HSE06 gives a single O vacancy near where Al2O3 meets the Ga-terminated (001) face of GaAs (4.7 Å into the amorphous Al2O3 from interface 2, the lower cation-terminated (001) face of GaAs against Al2O3, at a site bonded to 4 Al) (remark: one site in one model; includes a wider rearrangement of the stack; not converged with the cell's size; a lower structure may be missing; this method missed its lab check) a (+2/0) charge transition level above the VBM of GaAs of 1.25 eV, a CTL (+2/0) depth below the GaAs CBM of 0.00 eV, an ε(+2/0) − E_VBM, a-Al2O3 of 3.98 eV and an EC − Et (+2/0, a-Al2O3) of 1.45 eV. HISS predicts that Ga on As's site near the interface of HfO2 on GaAs(110) (1.1 Å into the GaAs from interface 1, the upper (110) face of GaAs against HfO2, at a site bonded to 3 Ga + 1 Hf) (remark: one site in one model; not converged with the cell's size; the same calculation in HSE06 missed its lab check) has a (0/-1) charge transition level above the VBM of GaAs of 1.19 eV and a (-1/-2) charge transition level above the VBM of GaAs of 1.31 eV.